AlGaSb (25% Al)/Al0.1875Ga0.8125As0.125Sb0.875 heterojunction, strained to InAs (001) | HSE06 + SOC | conduction band offset ΔE_c (positive if lower in Al0.25Ga0.75Sb) -0.188 eV | valence band offset ΔE_v (positive if lower in Al0.1875Ga0.8125As0.125Sb0.875) 0.0272 eV | calculated E_g(Al0.25Ga0.75Sb) 0.898 eV | calculated E_g(Al0.1875Ga0.8125As0.125Sb0.875) 0.737 eV